{"formula": "Cd4Se3Te", "sg": "Amm2", "case": "Sb substituting for Te, 1 in 4", "xc": "r2SCAN+SOC", "remark": "doubtful: it includes the strain energy of another functional's geometry", "substitutional energy [eV]": 1.75}
{"formula": "Pb3SSeTe", "sg": "C2/m", "case": "Cl-on-S substitution (Cl_S), 1 in 6", "xc": "hybrid DFT (HSE06)", "calculated largest gap near E_F [eV]": 0.744, "calculated highest occupied to lowest unoccupied eigenvalue gap [eV]": 0.000}
{"formula": "Ag2HgGeS2Te2(1 1 0)", "sg": "Fmm2", "case": "15.0 Å film", "xc": "DFT (LDA)", "remark": "doubtful: it includes the strain energy of another functional's geometry", "γ_surf [J m⁻²]": 0.37}
{"formula": "Ca2Rh3As", "sg": "R-3m", "case": "Ni substituting for Rh, 1 in 12", "xc": "DFT (LDA)", "density of states N(E) averaged over approximately E_F ± 0.4 eV [states/eV per atom]": 0.554}
{"formula": "MgZn5Te6", "sg": "P3m1", "case": "Al substituting for Zn (site 2 of 5), 1 in 15", "xc": "sX-LDA", "calculated highest occupied to lowest unoccupied eigenvalue gap [eV]": 0.000}
{"formula": "Cs2CeI6(1 1 1)", "sg": "Fm-3m", "case": "6.8 Å film", "xc": "DFT (r2SCAN)", "remark": "doubtful: it includes the strain energy of another functional's geometry", "γ_surf [J m⁻²]": 0.05}
{"formula": "UReB3", "sg": "P6_3/mmc", "case": "Sc-on-U substitution (Sc_U), 1 in 12", "xc": "hybrid DFT (HSE06)", "remark": "doubtful: it includes the strain energy of another functional's geometry", "substitutional energy [eV]": 0.34}
{"formula": "In2AlN3(10-10)", "sg": "P-3m1", "case": "8.2 Å film", "xc": "r2SCAN+D3(BJ)-ATM", "WF [eV]": 5.11}
{"formula": "InGa2BAs4(11-20)", "sg": "R3m", "case": "3.9 Å film", "xc": "DFT (r2SCAN)", "mean nearest-neighbor separation [Å]": 2.267, "separation of the film's two opposite outermost atomic planes [Å]": 2.773, "minimum distance between any two atoms [Å]": 1.989}
{"formula": "ordered Ga0.2Al0.8As0.4Sb0.6", "sg": "I-4m2", "xc": "hybrid DFT (HSE06)", "heat of formation [eV/atom]": -0.36}
{"formula": "Li2MnTeO6", "sg": "C2", "case": "neutral antisite Te on the Li sublattice (Te_Li) (6-fold site), 30-atom cell", "xc": "DFT (PBEsol)", "net spin magnetisation per cell [μ_B]": 10, "maximum local spin moment [μ_B]": 3.109}
{"formula": "RaF2", "sg": "Fm-3m", "case": "(311) surface, 9.5 Å film", "xc": "DFT (PBEsol)", "conduction band minimum below the vacuum level [eV]": 1.29}
{"formula": "TiMoS2Se2", "sg": "P3m1", "case": "neutral vacant Mo site (Va_Mo), 24-atom cell", "xc": "r2SCAN+D3(BJ)", "remark": "doubtful: the cell, or its vacuum, may be too small for this result", "average outward displacement of the defect's nearest neighbors [Å]": 0.052, "max. displacement of host atoms [Å]": 0.485}
{"formula": "ZrMoS4", "sg": "P-3m1", "case": "neutral S vacancy (site 3 of 4), 48-atom cell, from the pure elements", "xc": "hybrid DFT (HSE06)", "remark": "doubtful: it includes the strain energy of another functional's geometry", "ΔE_f [eV]": 3.56}
{"formula": "Ru5Ir4", "sg": "I4/mmm", "xc": "DFT (r2SCAN)", "heat of formation [eV/atom]": -0.01}
{"formula": "Ta7Mo(1 0 0)", "sg": "I4/mmm", "case": "11.5 Å film", "xc": "DFT (PBEsol)", "γ_surf [J m⁻²]": 2.67}